Simulation summary

Task: estimate the PBEsol on r²SCAN+rVV10 geometries result for perovskite (SrTiO$_3$)_4 containing 1 substitutional Zr at Ti positions ((001) film, 0% epitaxial strain, P1 structure, pseudocubic cell with a ≤ b) (remark: not checked against measurements; for one orientation of the dopants).
Answer: mean Born dynamical charge of titanium in the a direction 6.52 e, average Z*$_{bb}$(Ti) 6.53 e, site-averaged BEC of Ti along c 6.27 e, mean Born dynamical charge of oxygen in the a direction -3.00 e, average Z*$_{bb}$(O) -3.01 e and site-averaged BEC of O along c -2.98 e

Task: estimate the PBEsol on r²SCAN+rVV10 geometries result for perovskite SrTiO$_3$ with 2 substitutional Sc_Ti and 1 V_O in 4 formula units (lowest-energy configuration found, zero stress, space group Cm, pseudocubic axes with a ≤ b ≤ c) (remark: not checked against measurements).
Answer: mean Born dynamical charge of titanium in the a direction 5.30 e, average Z*$_{bb}$(Ti) 5.87 e, site-averaged BEC of Ti along c 4.69 e, mean Born dynamical charge of oxygen in the a direction -2.72 e, average Z*$_{bb}$(O) -2.70 e and site-averaged BEC of O along c -2.51 e

Task: estimate the PBEsol on r²SCAN+rVV10 geometries result for perovskite-phase SrTiO$_3$ with La occupying 1 of the Sr sites and Al occupying 1 of the Ti sites in 4 formula units (lowest arrangement found, (111) film at -2% biaxial strain, space group P1, pseudocubic axes a ≤ b ≤ c) (remark: not checked against measurements; for one orientation of the dopants).
Answer: mean Born dynamical charge of titanium in the a direction 6.33 e, average Z*$_{bb}$(Ti) 6.62 e, site-averaged BEC of Ti along c 6.43 e, mean Born dynamical charge of aluminum in the a direction 3.88 e, average Z*$_{bb}$(Al) 3.83 e and site-averaged BEC of Al along c 3.95 e

Q: What does PBEsol on r²SCAN+rVV10 geometries give for rutile TiO$_2$ with 1 Ti replaced by Al and 1 by V in a supercell of 8 formula units (lowest-energy configuration found, relaxed to zero stress, space group P1, parent rutile axes with a ≤ b) (remark: not checked against measurements)?
A: The mean Born dynamical charge of titanium in the a direction is 5.66 e, the average Z*$_{bb}$(Ti) is 5.62 e, the site-averaged BEC of Ti along c is 6.92 e, the mean Born dynamical charge of vanadium in the a direction is 5.34 e, the average Z*$_{bb}$(V) is 6.37 e and the site-averaged BEC of V along c is 6.12 e.

Q: What does PBEsol on r²SCAN+rVV10 geometries give for a coherent rutile TiO$_2$/SiO$_2$ multilayer with periodic (001) stacking (1 and 1 cation planes in turn, stress-free, space group Cmmm, the ideal rutile cell's axes a ≤ b) (remark: not checked against measurements)?
A: The mean Born dynamical charge of titanium in the a direction is 4.50 e, the average Z*$_{bb}$(Ti) is 4.50 e, the site-averaged BEC of Ti along c is 7.55 e, the mean Born dynamical charge of silicon in the a direction is 5.09 e, the average Z*$_{bb}$(Si) is 5.09 e and the site-averaged BEC of Si along c is 4.19 e.

Task: estimate the PBEsol on r²SCAN+rVV10 geometries result for TiO$_2$ in the rutile structure with Be on 1 of the Ti sites and F on 2 of the O sites in 16 formula units (lowest-energy configuration found, relaxed to zero stress, space group P1, parent rutile axes with a ≤ b) (remark: not checked against measurements; the rutile cell is partly reconstructed; the rutile cell can't hold a distortion that may lower it).
Answer: mean Born dynamical charge of titanium in the a direction 5.89 e, average Z*$_{bb}$(Ti) 6.08 e, site-averaged BEC of Ti along c 7.00 e, mean Born dynamical charge of beryllium in the a direction 2.38 e, average Z*$_{bb}$(Be) 1.78 e and site-averaged BEC of Be along c 2.75 e

Q: What does PBEsol on r²SCAN+rVV10 geometries give for perovskite (SrTiO$_3$)_8 containing 1 substitutional Cd at Sr positions (stress-free, space group C2, pseudocubic axes a ≤ b ≤ c) (remark: not checked against measurements)?
A: The mean Born dynamical charge of titanium in the a direction is 6.93 e, the average Z*$_{bb}$(Ti) is 6.93 e, the site-averaged BEC of Ti along c is 7.28 e, the mean Born dynamical charge of oxygen in the a direction is -3.15 e, the average Z*$_{bb}$(O) is -3.15 e and the site-averaged BEC of O along c is -3.29 e.

Q: What does PBEsol on r²SCAN+rVV10 geometries give for the anatase polymorph of TiO$_2$ with 1 Mg and 2 Sb incorporated substitutionally at Ti sites for every 8 formula units (stress-free P2 structure, lowest-energy arrangement identified, parent anatase axes, a ≤ b) (remark: not checked against measurements)?
A: The mean Born dynamical charge of titanium in the a direction is 5.64 e, the average Z*$_{bb}$(Ti) is 5.64 e, the site-averaged BEC of Ti along c is 5.11 e, the mean Born dynamical charge of antimony in the a direction is 5.75 e, the average Z*$_{bb}$(Sb) is 5.75 e and the site-averaged BEC of Sb along c is 4.88 e.

Q: What does PBEsol on r²SCAN+rVV10 geometries give for a coherent rutile TiO$_2$/HfO$_2$ multilayer with periodic (100) stacking (1/3 cation-layer stacking, stress-free, P2 symmetry, ideal rutile axes) (remark: not checked against measurements)?
A: The mean Born dynamical charge of titanium in the a direction is 4.79 e, the average Z*$_{bb}$(Ti) is 5.29 e, the site-averaged BEC of Ti along c is 5.58 e, the mean Born dynamical charge of hafnium in the a direction is 5.72 e, the average Z*$_{bb}$(Hf) is 5.58 e and the site-averaged BEC of Hf along c is 6.25 e.

Task: estimate the PBEsol on r²SCAN+rVV10 geometries result for Nd/F co-substituted anatase TiO$_2$ with 1 Nd on the Ti sublattice and 1 F on the O sublattice per 8 f.u. (most stable of the configurations considered, cell and ions relaxed without stress, Cm (No. 8), a ≤ b along the ideal anatase axes) (remark: not checked against measurements; its symmetry isn't settled).
Answer: mean Born dynamical charge of titanium in the a direction 5.94 e, average Z*$_{bb}$(Ti) 6.40 e, site-averaged BEC of Ti along c 5.51 e, mean Born dynamical charge of neodymium in the a direction 3.58 e, average Z*$_{bb}$(Nd) 4.31 e and site-averaged BEC of Nd along c 4.50 e

Task: estimate the PBEsol on r²SCAN+rVV10 geometries result for a perovskite superlattice with SrTiO$_3$ and SrSnO$_3$ layered parallel to the (111) plane (cation planes per layer: 1/1, stress: 0, space group: P21/c, axes: pseudocubic, a ≤ b ≤ c) (remark: not checked against measurements).
Answer: mean Born dynamical charge of titanium in the a direction 6.02 e, average Z*$_{bb}$(Ti) 6.01 e, site-averaged BEC of Ti along c 6.01 e, mean Born dynamical charge of oxygen in the a direction -2.68 e, average Z*$_{bb}$(O) -2.70 e and site-averaged BEC of O along c -2.70 e

Q: What does PBEsol on r²SCAN+rVV10 geometries give for perovskite SrTiO3 with 2 Hf for Ti in 8 formula units (one quasi-random cell, stress-free, space group Cc, pseudocubic axes a ≤ b ≤ c) (remark: not checked against measurements; functionals give different space groups)?
A: The mean Born dynamical charge of titanium in the a direction is 6.66 e, the average Z*$_{bb}$(Ti) is 6.66 e, the site-averaged BEC of Ti along c is 6.18 e, the mean Born dynamical charge of oxygen in the a direction is -3.06 e, the average Z*$_{bb}$(O) is -3.06 e and the site-averaged BEC of O along c is -2.87 e.